Ru (Fm-3m), interstitial H at the intrinsic stacking fault on (111), relative to its lowest site in the bulk
functional: r2SCAN (VASP)
remark: not checked against measurements
site energy ΔE for 6-fold Ru coordination, 0.0 Å from the central plane of the planar defect: 0.299 eV
site energy ΔE for 6-fold Ru coordination, 2.2 Å from the central plane of the planar defect: 0.147 eV
site energy ΔE for 4-fold Ru coordination, 2.7 Å from the central plane of the planar defect: 0.458 eV
site energy ΔE for 6-fold Ru coordination, 4.3 Å from the central plane of the planar defect: 0.018 eV
site energy ΔE for 4-fold Ru coordination, 9.2 Å from the central plane of the planar defect: 0.333 eV

reaction Ti(N(CH3)2)3(Cp)* → Ti(cyclo[CCHCHCHCH])(N(CH3)2)3* + H* on Si-terminated TiSi(210) (axes b < c < a)
functional: harmonic transition-state theory on r2SCAN+rVV10//rev-vdW-DF2
remark: the same calculation in rev-vdW-DF2 missed its lab check on barriers; the barrier may be too low, as DFT didn't follow the whole path
log10 of the forward rate coefficient in s⁻¹ at 200 °C: 7.0
log10 of the forward rate coefficient in s⁻¹ at 300 °C: 8.0
log10 of the forward rate coefficient in s⁻¹ at 400 °C: 8.6
log10 of the site-normalized backward rate constant in s⁻¹ at unit coverages, 300 °C: -1.2
log10 of the reactive sticking coefficient at 300 °C: -0.8

sigma-9 (114)[1-10] symmetric tilt grain boundary in bcc Mo containing Ge, one solute atom per 0.84 nm²
functional: DFT (PBEsol)
remark: only its sign in r2SCAN was checked against measurements
solute-induced change in the work of separation per solute atom in the Rice-Wang model, lowest-energy site on either fracture surface (negative = embrittling): -1.15 eV

alpha-quartz SiO2 (P3221), C on Si's site next to interstitial Li, charge -1
functional: DFT (r2SCAN)
Bader atomic charge at a single Si site (distance to defect centre: 3.2 Å): 3.23 e
Bader atomic charge at a single Si site (distance to defect centre: 3.3 Å): 3.20 e
Bader atomic charge at a single O site (distance to defect centre: 3.5 Å): -1.62 e
O Bader charge (mean of 2 atoms, 3.6 Å from defect centre): -1.62 e
Bader atomic charge at a single O site (distance to defect centre: 3.7 Å): -1.62 e
Bader atomic charge at a single O site (distance to defect centre: 3.9 Å): -1.63 e

HF on bare alpha-Al<sub>2</sub>O<sub>3</sub>(1-102), coverage 0.82 per nm², reacted: split into F (on Al) and H (on O), 1 F-H bond opened
functional: ωB97M-V//r2SCAN+rVV10
remark: not checked against measurements
adsorption energy of the reacted state relative to the gas-phase molecule (negative if exothermic): -2.20 eV

ferroelectric Pca2_1 HfO<sub>2</sub>(001) film sandwiched between Ti-terminated TiN(111) electrodes under short-circuit conditions, 6 cation planes thick, rock-salt TiN strained to fit the film, abrupt single-domain model, polarization counted from cubic fluorite
functional: PBEsol with a finer k-mesh on r2SCAN+rVV10 geometries
remark: the same calculation in r2SCAN+rVV10 missed its lab check; the film is so thin that its interfaces distort its middle; includes any change in the interface's bonding
electron barrier with polarization pointing away from the electrode minus that with it pointing toward the electrode: -0.09 eV

lone Ta adatom on TiN(111) with O filling all the sites that the next N layer would occupy
functional: r2SCAN+rVV10
remark: this method missed its lab check on barriers; an idealized termination
activation energy for adatom hopping along the easiest direction: 1.244 eV

bixbyite indium oxide, Sr<sub>In</sub> center, S6-symmetric In site, charge -1, no free-carrier scattering, 1e20 defects/cm³
functional: PBEsol (partly with r2SCAN force constants) + T-matrix and Boltzmann transport
remark: the same calculation in r2SCAN missed its lab check on dopants that give free carriers; the defect's scattering is probably a little low
lattice thermal conductivity κ<sub>L</sub> at room temperature including only the force-constant perturbation of the defect: 11.2 W/(m·K)

a-Ga-Zn-O (cation ratio Ga:Zn = 5:1), Ga atom (bonded to 4 O; 2.99 Å from the defect) at interstitial H (charge -1; as H on metal; nearest metals Ga at 1.6 Å, Ga at 2.1 Å, Ga at 3.0 Å, Ga at 3.1 Å and Zn at 3.3 Å)
functional: DFT (r2SCAN)
remark: not checked against measurements; a learned potential made the glass; usually not the lowest form at this charge; includes a lasting rearrangement of the glass; without the cell's charged background, about 0.2 eV higher per unit of positive charge; with the core hole its sign may differ
Ga 1s XPS binding energy shift (initial-state approximation) referenced to the mean of all Ga sites in the defect-free film: 0.18 eV
Ga 1s binding energy shift in the initial-state approximation, relative to the same atom without the defect: 0.07 eV

CO adsorbed on Mo/Si-terminated tetragonal MoSi2(110)
functional: r2SCAN+rVV10//rev-vdW-DF2
remark: the same calculation in rev-vdW-DF2 missed its lab check
adsorbate binding energy (negative = attractive): -2.08 eV
energy of formation from CH<sub>4</sub>(g), H<sub>2</sub>O(g) and H<sub>2</sub>(g): 0.99 eV

Si dangling bond (backed by three N) with added H near the interface of SiO2 on Si3N4 (model 2), 2.4 Å into the amorphous Si3N4 from interface 2
functional: HISS
remark: one site in one model; shallow levels aren't counted; a lower structure may be missing
lowest-formation-energy charge state across the whole amorphous Si<sub>3</sub>N<sub>4</sub> band gap: 0.00 e

amorphous mixed oxide of indium, gallium and zinc in the atomic proportions 1:1:2, Ga atom (neighbours O at 1.79, 1.84, 1.92 and 1.95 Å; nearest metal Zn at 2.73 Å; 2.45 Å from the defect) at interstitial H (charge +1; as a hydroxyl; nearest metals Ga at 2.5 Å, Zn at 2.6 Å, Zn at 2.6 Å, Ga at 2.7 Å and In at 2.7 Å)
functional: r2SCAN ΔSCF
remark: not checked against measurements; a learned potential made the glass; without the cell's charged background, about 0.2 eV higher per unit of positive charge
ΔE<sub>B</sub>(Ga 2p) with respect to the pristine-film Ga average: 0.16 eV

zinc-blende silicon carbide, N<sub>C</sub> center, charge +1, no free-carrier scattering, 1e20 defects/cm³
functional: r2SCAN + T-matrix and Boltzmann transport
remark: this method missed its lab check on dopants that give free carriers; the defect's scattering is probably a little low; the change in the bonds probably reaches beyond the atoms calculated
relative decrease in lattice thermal conductivity κ<sub>L</sub> at room temperature: 4.2 %
Δ(1/κ) at room temperature: 0.086 m K/kW

isolated Pd adatom on Pt(110)
functional: r2SCAN+rVV10
remark: this method missed its lab check on barriers; the slab's magnetism may be an artefact
activation energy for adatom hopping along the easiest direction: 0.741 eV
adatom migration barrier for hopping in the second most favourable direction: 1.435 eV
surface exchange barrier: 0.871 eV

diamond cubic silicon (Fd-3m, #227), (Ge<sub>Si</sub> + Va<sub>Si</sub>) complex, charge +1, spin 1/2, about Cs symmetry, nucleus: Si with 3 Si at 2.34 Å, with the most spin
functional: PBEsol on HSE06 geometries
remark: sensitive to the k-mesh; rough, as it's sensitive to the k-mesh; the isotropic part lacks core polarization
²⁹Si a<sub>iso</sub>: -273 MHz
anisotropic part b of the silicon-29 hyperfine interaction (where A∥ = a + 2b): -41.0 MHz

La in place of Hf paired with a vacancy of O at the head-to-tail 90° domain wall on (011) in polar orthorhombic (Pca21) HfO2, a twin that exchanges b and c, by the operation (a,c,b), charge +1, defect at (0.5, 0, 0.5) and (0.25, -0.25, 0.75) of the non-polar parent's cell, 3-fold O site, one defect per 74 Å² of wall, wall moving with oxygen staying in its cation tetrahedron
functional: LDA on r2SCAN+rVV10 geometries
remark: not checked against measurements
ΔE‡ for motion of the undefected domain wall, same area of wall: 0.088 eV